Calculations on Lu_Pt in 1T-platinum diselenide (sublattice concentration 1/9) with rVV10 yield an energy of substitution of -2.1 eV.
With PBEsol, we obtain for Ga_Cd (next to 1 S and 3 Se) in Cd5 Mg1 S2 Se4 (R3) (sublattice concentration 1/10) an energy of substitution of 0.9 eV.
Calculations on Ru_Fe in Zr₂FePtSb₂ (zirconium iron platinum antimonide) (I4̄2d) (sublattice concentration 1/4) with r2SCAN+rVV10 yield an energy of substitution of -1.1 eV.
With PET-OMat-S (machine-learned potential), we obtain for Sn substituting for Al (next to 2 As and 2 Sb) in GaAl3As3Sb (Amm2) (1 in 12) an energy of substitution of 0.9 eV.
With SevenNet-l3i5 (machine-learned potential), we obtain for Hf_Nb (site 3 of 3) in intermetallic TaNb₅Mo₆ (C2/m) (sublattice concentration 1/10) an energy of substitution of -0.1 eV.
With GAM, we obtain for Al substituting for Ge in CdSnGeO4 (Pmc21) (1 in 4) (remark: doubtful: it includes the strain energy of another functional's geometry) an energy of substitution of -2.1 eV.
Calculations on Ga_Be in CsBeCuS₂ (cesium beryllium copper sulfide) (Cmme) (sublattice concentration 1/8) with MS0 (remark: doubtful: it includes the strain energy of another functional's geometry) yield an energy of substitution of 2.5 eV.
Calculations on vanadium substituting for iron in L12 FePd₃ (sublattice concentration 1/8) with SevenNet-0 (machine-learned potential) yield an energy of substitution of -0.8 eV.
With r²SCAN, we obtain for Te_Se in ordered Mg₀.₇₅Zn₀.₂₅Se (P4̄3m) (sublattice concentration 1/16) an energy of substitution of 0.9 eV.
Calculations on Au_Pd in intermetallic MnCo₄Pd (P2/m) (sublattice concentration 1/6) with r²SCAN yield an energy of substitution of 0.5 eV.
Calculations on Hg_Na (site 3 of 3) in Na₃InCl₆ (sodium indium chloride) (R3) (sublattice concentration 1/9) with PBEsol+D3(BJ) (remark: doubtful: it includes the strain energy of another functional's geometry) yield an energy of substitution of 4.0 eV.
With PET-OMat-S (machine-learned potential), we obtain for Cl_Se (site 1 of 4) in ZrSn₃Se₈ (zirconium tin selenide) (P1̄) (sublattice concentration 1/16) (remark: doubtful: it includes the strain energy of another functional's geometry) an energy of substitution of -1.4 eV.
Calculations on Re substituting for Ru in Na4RuH6 (R-3c) (1 in 4) with HSE06 (remark: doubtful: it includes the strain energy of another functional's geometry) yield an energy of substitution of 2.3 eV.
With PBEsol, we obtain for K_Sr in intermetallic SrMg₆Ag₂ (P4/mmm) (sublattice concentration 1/4) an energy of substitution of 1.3 eV.
Calculations on Rh_Ga in GaSb (gallium antimonide) (sublattice concentration 1/16) with LDA (remark: doubtful: it includes the strain energy of another functional's geometry) yield an energy of substitution of 1.6 eV.
With PBEsol, we obtain for Pb substituting for Sn in RaB2SnO6 (R-3) (1 in 7) (remark: doubtful: the cell isn't fully relaxed) an energy of substitution of 2.8 eV.
With PBEsol, we obtain for As_S (site 2 of 2) in ordered AgBS₁.₅Se₀.₅ (C2) (sublattice concentration 1/12) an energy of substitution of 1.6 eV.
With PBEsol, we obtain for Ga_Si in Ni6 S2 Si1 (I4mm) (sublattice concentration 1/4) an energy of substitution of 0.5 eV.
With SG4, we obtain for Mg_In (site 7 of 7) in ordered In₀.₈₇₅Al₀.₁₂₅Sb (P1) (sublattice concentration 1/14) (remark: doubtful) an energy of substitution of 0.0 eV.
With SCAN+rVV10, we obtain for Al_Hg (site 2 of 2) in MgHg₂Zn₃Te₆ (magnesium mercury zinc telluride) (P3m1) (sublattice concentration 1/8) (remark: doubtful: it includes the strain energy of another functional's geometry) an energy of substitution of -0.1 eV.
With PBEsol, we obtain for Fe_Cu (next to 8 Cu and 4 Rh) in intermetallic RhNiCu₆ (P4/mmm) (sublattice concentration 1/24) an energy of substitution of -0.2 eV.
With LDA, we obtain for Y_Hf in Co₂HfSi₂ (cobalt hafnium silicide) (I4/mmm) (sublattice concentration 1/5) (remark: doubtful: it includes the strain energy of another functional's geometry) an energy of substitution of -0.2 eV.
With rev-vdW-DF2, we obtain for Pd_Si in 1T-silicon ditelluride (P3̄m1) (sublattice concentration 1/9) an energy of substitution of -1.3 eV.
With r²SCAN, we obtain for Nb_Zr (14-fold site) in ZrCoSi₂ (zirconium cobalt silicide) (Immm) (sublattice concentration 1/8) an energy of substitution of 1.7 eV.